Calculations on the reactant complex of the gas-phase reaction CoCp(CO) + Si(OOH)(OSiH3)3 → CoH(OOSi(OSiH3)3)Cp(CO) (triplet; second reactant: a molecular model of a hydroperoxide; surface modeled: silica) with PBE0-D3(BJ)//ωB97X-D3(BJ) (remark: not checked against measurements) yield an enthalpy at 298 K relative to the separated reactants of -44.7 kJ/mol. With DFT-PBEsol, we obtain for a single Pd adatom on bare α-Al2O3(0001) (remark: the same calculation in r2SCAN+rVV10 missed its lab check on metal adatoms) an adsorption energy from the free atom (negative if bound) of -1.703 eV. Calculations on the band of the antisymmetric C-H stretch of CH3 bonded to N (the 2nd highest in wavenumber of 3 such; 4 modes per cell) at the reacting site after the step N-H* + Hf(NMe2)4 → N-Hf(NMe2)3* + HNMe2 on a-Si3N4 with NH2 and NH surface densities of 4.3 and 4.3 nm⁻² (cell covering 1.2 square nanometres) with r²SCAN+rVV10 (remark: one small patch, and a learned potential made the glass; the product may have lower forms) yield a mean length of the stretching bonds of 1.096 Å and a Cartesian force constant between the bond's two atoms (along the bond) of 28.9 eV/Å². Calculations on the reaction SiH3CH3(g) → SiH2CH3* + H* (dissociative adsorption; SiH2CH3 goes to the Ge atom and H to the Sn atom) at the two atoms of one dimer (bare Ge and bare Sn) on Ge(001)-(2×1):H surface, apart from the reacting sites (cell cross-section 2.56 nm² parallel to the surface) with r²SCAN+rVV10 (remark: not checked against measurements) yield an adsorption energy before reaction (negative if bound) of -0.51 eV and a reaction energy (from the separated reactants to the product) of -1.40 eV. Calculations on an oxygen–silicon divacancy (V_O–V_Si) in alpha-quartz SiO2 in P3221, #154 (ground-state configuration in each charge state) with HSEsol (remark: depends on the cell's size; not checked against measurements) yield a lowest principal value of the elastic dipole (positive if it expands the crystal) (charge -2, Fermi level at the valence band top) of -35.9 eV, a middle principal value of the elastic dipole (positive if it expands the crystal) (charge -2, Fermi level at the valence band top) of -19.6 eV and a highest principal value of the elastic dipole (positive if it expands the crystal) (charge -2, Fermi level at the valence band top) of 4.0 eV. Calculations on an O atom (bonded to C, and to Si and Ti of the surface) of intact adsorbed HCHO on bare C54-TiSi2(001) (coverage 0.64 per nm²) with RPBE ΔSCF on r²SCAN+rVV10 geometries (remark: not checked against measurements; the thin slab distorts; the surface is metastable, as it has a lower form) yield a core-level O 1s binding-energy shift (relative to O bonded to C in gaseous HCHO, after adding the adsorbate-free surface's work function) of -3.89 eV. With DFT-HSE06, we obtain for B on Si's site next to Se on Si's site in diamond cubic Si in Fd-3m (charge 0, spin 1/2, about Cs symmetry, nucleus: Si with 4 Si at 2.36 to 2.37 Å, 5.87 Å from the atom with the most spin, mean of 2 alike) (remark: probably depends on the cell's size) a net spin on the atom (in its Voronoi cell) of 0.006 electrons, a net s spin on the atom (in its PAW sphere) of 0.002 electrons and a net p spin on the atom (in its PAW sphere) of 0.001 electrons. With PBEsol on r²SCAN+rVV10 geometries, we obtain for wurtzite Al0.67Sc0.33N(0001) grown on Mo(110) and capped with Al(111), under short-circuit conditions (8 cation planes thick, ordered alloy with zigzag chains of the rarer cation, bcc Mo and fcc Al strained to fit the film, abrupt single-domain model, at the top electrode) (remark: the same calculation in r2SCAN+rVV10 missed its lab check; an electrode reconstructed; includes any change in the interface's bonding) a change in the electron barrier on polarization switching (pointing away from the electrode minus toward it) of -0.05 eV. Calculations on a Cl atom (in Cl4Ta; bonded to Ta, and to Ir of the surface; Cl-Ta 2.79 Å, Cl-surface Ir 2.37 Å) of reacted TaCl5 (split into Cl4Ta (on Ir and O) and Cl (on Ir)) on Ir(111), with a quarter layer of O in fcc hollows (2×2) (coverage 0.98 per nm²) with RPBE ΔSCF on r²SCAN+rVV10 geometries (remark: not checked against measurements; other products may be lower) yield a core-level Cl 2p3/2 binding-energy shift (relative to Cl bonded to Ta in gaseous TaCl5, a mean over 5 such atoms, after adding the adsorbate-free surface's work function) of -2.72 eV. Calculations on an ordered monolayer of the carboxylic acid C9H18O2 (R-COOH → RCOO* + H*, R = octyl, H* on a surface anion) on bare GaN(10-10) (4.06 molecules per nm², 2 per cell) with rev-vdW-DF2 yield a number of gauche bonds in the tails of 0 per cell, a mean number of bonds to the surface of 1.5 per molecule and a mean bond length from the molecule's O to the surface's Ga of 1.95 Å. With rev-vdW-DF2, we obtain for an ordered monolayer of the phosphonic acid C6H6F9O3P (R-PO(OH)2 → RPO3H* + H*, R = 1H,1H,2H,2H-perfluorohexyl, H* on a surface anion) on unmodified WO3(001) in the monoclinic phase (3.69 molecules/nm², 2 per cell) (remark: protons moved, so the layer isn't quite the equation's product) a number of gauche bonds in the tails of 0 per cell, a mean number of bonds to the surface of 1 per molecule and a mean bond length from the molecule's O to the surface's W of 2.16 Å. With DFT-r2SCAN, we obtain for a Gd-on-Li substitution (Gd_Li) in ferroelectric LiNbO3 a distance from the Gd atom to its nearest neighbour, O (charge +2) of 2.18 Å and a displacement of the Gd atom from the lattice site (charge +2) of 0.42 Å. With DFT-HSE06, we obtain for O on N's site with added H near the interface of Al2O3 on GaN(0001) (in the GaN, 6.2 Å away from interface 2 with Al2O3, nitrogen face (000-1)) (remark: one site in one model; a metastable level; the passivant doesn't stay bonded at the defect; this method missed its lab check) a transition level above valence band of GaN (+1/0) of 1.13 eV. Calculations on the substitution step from [Sn(C2H3O2)(OH)3(H2O)2] + C2H4O2 to [Sn(C2H3O2)2(OH)2(H2O)2] + H2O in water (ligand, in any protonation state: acetate) with DLPNO-CCSD(T)/CBS//B3LYP-D4 plus ωB97M-V/SMD solvation with no outer waters (remark: not checked against measurements, and ωB97M-V/SMD's mean absolute error on binding constants is 9.3 log units) yield a log10 of the equilibrium constant at 25 °C of 1.4. Calculations on a F–W defect pair (F_O–W_Hf) in ordered Hf0.5Zr0.5O2 in Pc, #7 (polar orthorhombic phase, Hf and Zr in alternate (001) planes, charge -1, spin 1, on the O site with 2 Hf and 1 Zr at a mean 2.11 Å, about C1 symmetry, nucleus: Zr with 7 O at 2.04 to 2.28 Å, 3.39 Å from the atom with the most spin) with DD-PBE0 on HSE06 geometries (remark: not checked against measurements) yield a quadrupole coupling eQVzz/h of ⁹¹Zr of 17.7 MHz. With r²SCAN+rVV10, we obtain for a surface Ru atom (bonded to H, O and 9 Ru; 1.1 Å below the adsorbate-free surface's top heavy atom; one of 2 alike) beside reacted dicobalt hexacarbonyl tert-butylacetylene (split into C12H9Co2O6 (on O and Ru) and H (on Ru)) on (2×2)-O/Ru(0001) (0.25 ML, hcp hollow) (0.57 nm⁻² coverage) (remark: other products may be lower) a bond length Ru-H of 1.86 Å, a bond length Ru-O of 2.01 Å, a shortest bond length Ru-Ru of 2.55 Å and a longest bond length Ru-Ru of 2.83 Å.